Pt4B (space group R-3m), (10-11)-oriented surface, terminated by 2 Pt, with B beneath | r2SCAN | E_vac − EF: 5.41 eV
BaCu2GeS4 (space group P3121), Cu on Ge's site | r2SCAN with HSE06 band edges (remark: further charges may be stable) | unpaired-spin count for q = -2: 1 | unpaired-spin count for q = -3: 0.00
Cu2ZnGeTe3S (space group Cm), N atom occupying a S lattice site | r2SCAN+rVV10 with HSE06 band edges | trap level Et − Ev (0/-): 0.05 eV | trap depth Ec − Et (0/-): 0.44 eV
Ge0.5Y0.5Te (space group Fm-3m), random-alloy phase | r2SCAN+rVV10 (remark: The cell didn't keep the structure that is given, since its atoms moved up to 1.8 Å from their sites, so its values are those of a distorted form) | mean Ge–Te bond distance in the given structure: 3.25 Å | mean Y–Te bond distance in the given structure: 3.14 Å
alpha-trisilicon tetranitride, H atom occupying a N lattice site, lattice site 2a (0 0 0.29), growth environment most favourable for its incorporation | r2SCAN with HSE06 band edges (remark: further charges may be stable) | formation energy with the Fermi level at midgap: 3.81 eV
LaDyO3 (space group Ia-3), random-alloy phase | r2SCAN | alloy mixing energy E_mix: 25.0 meV per atom | symmetric Margules parameter W: 0.250 eV per shared site | density: 7.01 g/cm³ | unit-cell volume increase over the Vegard value: -0.2 %
SiC, Ca migration by the interstitial mechanism, 4H, charge +2 | CCSD(T) embedded in RPA+ (remark: this method missed its lab check) | migration energy barrier Em within the (0 0 1) plane: 2.83 eV
chalcopyrite magnesium silicon arsenide, Al atom occupying a Mg lattice site, in the growth regime where the defect forms most readily | r2SCAN with HSE06 band edges (remark: further charges may be stable) | formation energy with the Fermi level at midgap: 0.50 eV
InScN (93.3% In) (space group P63mc), random-alloy phase | r2SCAN | V/N: 15.5 Å³ per atom
cubic hafnium tungstate, native O interstitial | r2SCAN with HSE06 band edges | unpaired-spin count for q = +2: 2 | unpaired-spin count for q = +1: 1 | unpaired-spin count for q = 0: 0.00 | unpaired-spin count for q = -2: 0.00
BaZn2(AsO4)2 (space group P21/c), N atom occupying an O lattice site, at (0.24, 0.08, 0.82), Wyckoff 4e, for the growth condition that minimizes the defect's E_f | r2SCAN with HSE06 band edges | formation energy with the Fermi level at midgap: 3.75 eV
ScOCl (scandium oxide chloride) (space group Pmmn), O-on-Cl antisite | r2SCAN+rVV10 with HSE06 band edges | trap level Et − Ev (+/0): 1.10 eV | trap depth Ec − Et (+/0): 4.90 eV | trap level Et − Ev (0/-): 1.62 eV | trap depth Ec − Et (0/-): 4.38 eV